Relaxed structures from a DFT study of La on Hf's site next to La on Zr's site in HfZrO4 (Pc); polar orthorhombic phase, Hf and Zr in alternate (001) planes

They can include metastable forms, forms that only their symmetry keeps from distorting, and reference structures, such as a clean host or a free molecule. Many lattices were held, and may come from another functional. Learned potentials proposed many of the starting structures, and made any amorphous part.

A supercell with the defect (23 Hf, 2 La, 96 O and 23 Zr atoms, charge -1, net moment 1 μB), relaxed in HSE06:
144
Lattice="-5.2731 -10.1022 5.0861 -5.25 5.0511 -10.1482 5.2808 -5.0511 -10.1641" pbc="T T T"
Zr -0.123 -1.217 -17.738
O -1.348 -4.851 -16.494
O -1.364 0.203 -16.444
O -3.322 -2.896 -15.885
O -0.666 -2.191 -15.896
Hf -2.422 -6.054 -15.156
Hf 0.231 -3.876 -15.227
Hf -2.412 -1.198 -15.236
O -1.18 -4.828 -13.952
O -3.804 -0.316 -13.986
O -3.849 -5.221 -13.934
O -1.186 0.179 -13.949
O -1.921 -7.194 -13.399
O -4.577 -2.91 -13.365
O 0.715 -2.879 -13.429
O -1.912 -2.175 -13.394
O -4.468 -7.879 -13.126
Zr -0.148 -6.256 -12.672
Zr 2.47 -3.888 -12.701
Zr -0.131 -1.187 -12.689
Zr -2.759 1.135 -12.712
Zr -2.749 -8.914 -12.622
Zr -5.43 -6.201 -12.637
Zr -2.781 -3.838 -12.649
O -4.021 -10.305 -11.356
O -1.377 -9.939 -11.4
O -4.036 -5.233 -11.376
O 1.152 -5.214 -11.408
O -1.427 -4.872 -11.408
O 3.659 -4.934 -11.39
O -3.993 -0.193 -11.414
O -1.372 0.186 -11.397
O -0.718 -7.251 -10.851
O 1.917 -2.825 -10.873
O -5.962 -2.18 -10.874
O -0.716 -2.195 -10.882
O -3.391 2.24 -10.914
O -5.962 -7.225 -10.827
O -3.332 -2.857 -10.846
O -3.288 -7.96 -10.728
Hf 0.196 -8.933 -10.166
Hf 0.188 -3.862 -10.154
Hf -2.416 -1.17 -10.152
Hf -2.453 -11.281 -10.128
Hf -5.07 -8.934 -10.143
Hf 2.765 -6.261 -10.088
Hf -2.443 -6.219 -10.132
Hf -5.068 -3.854 -10.142
Hf -5.044 1.172 -10.112
O -3.844 -10.298 -8.865
O -1.219 -9.886 -8.912
O -3.816 -5.221 -8.874
O 1.385 -5.234 -8.887
O -6.401 -4.883 -8.884
O -1.201 -4.857 -8.899
O -3.818 -0.2 -8.886
O -6.459 0.192 -8.888
O -1.186 0.167 -8.898
O 3.966 -4.979 -8.773
O 0.696 -7.929 -8.356
O -7.126 -2.16 -8.402
O -1.913 -2.181 -8.351
O -1.938 -12.247 -8.333
O -4.58 -7.941 -8.314
O -7.207 -7.21 -8.321
O -1.935 -7.187 -8.297
O -4.55 -2.86 -8.349
O 0.727 -2.871 -8.35
O -4.553 2.117 -8.273
O 3.284 -7.243 -8.2
Zr -0.171 -11.241 -7.652
Zr -5.394 -1.15 -7.663
Zr -2.795 -8.9 -7.627
Zr 2.465 -8.932 -7.595
Zr -5.387 -6.242 -7.601
Zr -0.153 -6.226 -7.627
Zr -7.928 -3.875 -7.646
Zr -2.776 -3.862 -7.613
Zr 2.494 -3.887 -7.625
Zr -0.135 -1.186 -7.607
Zr -2.756 1.174 -7.595
O -1.411 -9.773 -6.35
O 1.265 -5.259 -6.36
O -1.388 -4.859 -6.358
O -1.391 0.163 -6.361
O -4.033 -10.274 -6.328
O 1.23 -10.264 -6.325
O -3.965 -5.275 -6.33
O -8.974 -5.159 -6.299
O -6.506 -4.832 -6.335
O -4.042 -0.212 -6.326
O -0.749 -12.041 -5.882
O -8.232 -2.711 -5.866
O -3.351 -7.911 -5.774
O -5.982 -7.246 -5.78
O -0.676 -7.202 -5.764
O -3.427 -2.837 -5.826
O 1.926 -2.844 -5.847
O -6.031 -2.216 -5.77
O -0.722 -2.215 -5.794
O -3.323 2.167 -5.771
Hf -2.462 -11.22 -5.102
Hf -5.079 -8.922 -5.065
Hf 0.156 -8.913 -5.063
Hf -7.676 -6.194 -5.062
Hf -2.419 -6.24 -5.084
Hf -5.032 -3.963 -5.052
Hf 0.203 -3.921 -5.121
Hf -2.447 -1.172 -5.072
La 0.125 -13.888 -5.029
O -1.303 0.285 -3.879
O -3.84 -10.281 -3.8
O -1.232 -9.907 -3.808
O -3.834 -5.261 -3.821
O -6.452 -4.892 -3.794
O -1.195 -4.904 -3.845
O -3.873 -0.223 -3.804
O -9.03 -5.315 -3.674
O -1.855 -12.337 -3.355
O 0.789 -3.101 -3.377
O -2.029 -2.278 -3.378
O -4.566 -7.932 -3.258
O -1.934 -7.227 -3.262
O -4.615 -2.916 -3.253
O -7.17 -7.273 -3.247
Zr -0.141 -6.228 -2.554
Zr -2.802 -3.889 -2.551
Zr -2.805 -8.904 -2.523
Zr -5.428 -6.26 -2.504
La -0.048 -1.251 -2.473
O -4.057 -10.274 -1.262
O -4.042 -5.246 -1.261
O -1.387 -4.844 -1.276
O -1.425 -9.907 -1.245
O -3.364 -7.876 -0.721
O -5.985 -7.24 -0.68
O -3.382 -2.863 -0.741
O -0.781 -2.218 -0.41
Hf -2.444 -11.29 0.005
Hf -5.087 -8.918 0.04
Hf -2.439 -6.209 -0.02
O -3.728 -10.158 1.178
O -3.839 -5.23 1.251
O -4.556 -7.926 1.901
